bare Ge(100) in the p(2×2) buckled-dimer reconstruction, C atom (in C6H14N; bonded to H, N and 2 C; one of 2 alike) of the adsorbed product of the step SiH3(NiPr2) → SiH3* + NiPr2*, adsorbate coverage of 0.78 per nm² by PBEsol ΔSCF on r2SCAN+rVV10 geometries (remark: not checked against measurements; the product may have lower forms) → core-level C 1s binding-energy shift (relative to C bonded to H, N and 2 C in gaseous SiH3(NiPr2)) -1.10 eV
α-cristobalite SiO2(101) with 4.9 Q³ silanols/nm², C atom (in C12H15HfO; bonded to 3 H and C; one of 2 alike) of the adsorbed product of the step O-Hf(MeCp)2(OMe)* + H2O → O-Hf(MeCp)2(OH)* + MeOH (earlier: Hf(MeCp)2Me(OMe) binds at O-H and loses Me as CH4), adsorbate coverage of 0.61 per nm² by HSE06 ΔSCF on r2SCAN+rVV10 geometries (remark: not checked against measurements; the product may have lower forms) → core-level C 1s binding-energy shift (relative to C bonded to 3 H and C in gaseous Hf(MeCp)2Me(OMe)) 0.21 eV
clean (110) surface of tantalum, C atom (in CH3; bonded to 3 H, and to 3 Ta of the surface; one of 2 alike) of the adsorbed product of the step AlMe2* → AlMe* + Me* (earlier: AlMe3 monomer dissociates at its bond to Me), adsorbate coverage of 0.81 per nm² by r2SCAN ΔSCF on r2SCAN+rVV10 geometries (remark: not checked against measurements; the product may have lower forms) → core-level C 1s binding-energy shift (relative to C bonded to 3 H and Al in gaseous AlMe3, after adding the adsorbate-free surface's work function) -0.50 eV, initial-state part of the C 1s shift (relative to C bonded to 3 H and Al in gaseous AlMe3, after adding the adsorbate-free surface's work function) 2.73 eV, final-state (screening) part of the C 1s shift (relative to C bonded to 3 H and Al in gaseous AlMe3, after adding the adsorbate-free surface's work function) -3.23 eV
SiO2/4H-SiC(11-20) system with nitrogen incorporation, C atom (bonded to 1 C at 1.67 Å and 3 Si at 1.93 to 1.94 Å; bonded to the added C; 5.1 Å into the 4H-SiC from the interface) at C on Si's site (charge 0; 3.7 Å into the 4H-SiC from the interface) in a stack by r2SCAN ΔSCF on HSE06 geometries (remark: atoms' shifts narrowly missed their lab check; one small model of the interface) → core-level C 1s binding-energy shift (relative to the mean line inside the 4H-SiC without the defect) 0.73 eV